First-principles data

Calculations on triclinic SbPS (P1, triclinic) with r²SCAN+rVV10 and r²SCAN yield a largest shear thickness coupling k2 of 10.5 %, a largest clamped film e31f of 0.47 C/m² and a largest harvesting figure of 1.9 GPa.

Calculations on monoclinic V₂O₅ (Cc, monoclinic) with r2SCAN meta-GGA yield a largest shear thickness coupling k2 of 11.2 %, a largest clamped film e31f of 0.62 C/m² and a largest harvesting figure of 2.3 GPa.

With r2SCAN meta-GGA, we obtain for γ-Li₂BeSiO₄ a largest shear thickness coupling k2 of 0.6 %, a largest clamped film e31f of 0.20 C/m² and a largest harvesting figure of 0.62 GPa.

With r²SCAN and HSE06, we obtain for orthorhombic LiO₃ (Imm2, orthorhombic) a largest shear thickness coupling k2 of 4.8 %, a largest clamped film e31f of 0.33 C/m² and a largest harvesting figure of 1.5 GPa.

With r2SCAN meta-GGA, we obtain for tetragonal spinel LiZnNbO₄ a largest shear thickness coupling k2 of 0.0 %, a largest clamped film e31f of 0.12 C/m² and a largest harvesting figure of 0.11 GPa.

Calculations on orthorhombic ordered Ga₀.₂Al₀.₈Sb (Imm2, orthorhombic) with r²SCAN+rVV10 and r²SCAN yield a largest shear thickness coupling k2 of 0.3 %, a largest clamped film e31f of 0.11 C/m² and a largest harvesting figure of 0.1 GPa.

Calculations on orthorhombic GeF₂ (P2₁2₁2₁, orthorhombic) with r²SCAN+rVV10 and r²SCAN yield a largest shear thickness coupling k2 of 7.3 %, a largest clamped film e31f of 0.56 C/m² and a largest harvesting figure of 1.6 GPa.

With r2SCAN meta-GGA, we obtain for monoclinic Zn₂Al₂S₅ (P2₁, monoclinic) a largest shear thickness coupling k2 of 1.0 %, a largest clamped film e31f of 0.22 C/m² and a largest harvesting figure of 0.7 GPa.